Simulation summary

Crystal, Space group, Method, Direct optical absorption onset E_onset at 1 μm⁻¹ [eV], Computed absorption threshold measured from the band-gap energy [eV], Direct optical absorption onset E_onset at 10 μm⁻¹ [eV], Direct absorption coefficient at 589 nm [per μm], Ideal solar cell efficiency for a 0.5 μm thick absorber with direct absorption only [%]
C20H18FeO, P21, r2SCAN+rVV10 shifted to the HSE06 gap, 4.09, 0.05, 5.91, 0.00, 0.0
cesium lead magnesium fluoride Cs3Pb2MgF9, "P-3m1, No. 164", r2SCAN shifted to the HSE06 gap, 5.79, 0.34, 5.88, 0.00, 0.0
NiFeGaO4, Imma, r2SCAN+U shifted to the HSE06 gap, 3.30, 0.25, 3.56, 0.00, 2.1
barium manganese americium oxide Ba4Mn3AmO12, "R-3m, No. 166", r2SCAN+U shifted to the HSE06 gap, 3.59, 0.70, 3.62, 0.00, 2.2
La2SeF4, "R-3m, No. 166", r2SCAN shifted to the HSE06 gap, 4.27, 0.01, 4.51, 0.00, 0.0
strontium iron oxide Sr2Fe2O5, "Fmmm, No. 69", r2SCAN+U shifted to the HSE06 gap, 3.61, 0.49, 4.10, 0.00, 1.1
CsNF6, "R-3m, No. 166", r2SCAN shifted to the HSE06 gap, 4.98, 0.44, 5.72, 0.00, 0.0
strontium magnesium iodide SrMgI4, "P2/m, No. 10", r2SCAN shifted to the HSE06 gap with spin–orbit coupling, 3.91, 0.21, 4.82, 0.00, 0.2
ZnH2P2O7, C2/c, r2SCAN shifted to the HSE06 gap, 7.73, 0.45, 8.86, 0.00, 0.0
rubidium strontium chromium chloride RbSrCrCl6, "P-31c, No. 163", r2SCAN+U+rVV10 shifted to the HSE06 gap, 4.41, 0.05, 5.00, 0.00, 0.0
RbMoO3(IO3), "Pna21, No. 33", r2SCAN shifted to the HSE06 gap, 3.83, 0.07, 4.36, 0.00, 0.2
RbNa2PbF8, P2/m, r2SCAN shifted to the HSE06 gap, 4.56, 0.04, 4.88, 0.00, 0.0
lithium scandium molybdenum oxide LiScMo2O8, "P-3m1, No. 164", r2SCAN shifted to the HSE06 gap, 5.35, 0.14, 5.44, 0.00, 0.0
KNa2NpF6, R3, r2SCAN shifted to the HSE06 gap, 3.28, 0.17, 5.28, 0.00, 1.3
Rb2HgB9Se9, P-1, r2SCAN shifted to the HSE06 gap, 3.11, 0.27, 3.39, 0.00, 3.4
SeOF, "P1, No. 1", r2SCAN+rVV10 shifted to the HSE06 gap, 3.79, 0.50, 3.85, 0.00, 0.2
scandium tantalum oxide Sc3TaO7, "C2221, No. 20", r2SCAN shifted to the HSE06 gap, 5.27, 0.18, 5.65, 0.00, 0.0
cesium magnesium telluride Cs2MgTe2, "Ibam, No. 72", r2SCAN+rVV10 shifted to the HSE06 gap, 3.45, 0.33, 3.90, 0.00, 1.4
NH4MnPO4·H2O, "Pnma, No. 62", r2SCAN+U+rVV10 shifted to the HSE06 gap, 6.33, 1.39, 7.71, 0.00, 0.0
C32H20Cu2Mo4N4O17, "P-1, No. 2", r2SCAN+rVV10 shifted to the HSE06 gap, 3.77, 0.46, 4.42, 0.00, 0.6
K2NiF4-type Ca2SiO4, -, r2SCAN shifted to the HSE06 gap, 7.03, 0.90, 7.45, 0.00, 0.0
gold gallium selenide AuGaSe2, "P42/m, No. 84", r2SCAN+rVV10 shifted to the HSE06 gap, 3.45, 0.66, 3.73, 0.00, 1.1
C8H9ClO2, "Pnma, No. 62", r2SCAN+rVV10 shifted to the HSE06 gap, 4.85, 0.23, 5.05, 0.00, 0.0
Fr5HF4, I4/m, r2SCAN+rVV10 shifted to the HSE06 gap, 4.42, 0.54, 4.80, 0.00, 0.0